First-principles data

C2 Mn1 Pt1 V4 (space group Immm) was studied in HSE06 (remark: doubtful: the cell and its end members may not have kept one structure), where its mixing enthalpy with respect to Immm V5PtC2 and Immm Mn5PtC2 equals 74.53 meV atom⁻¹.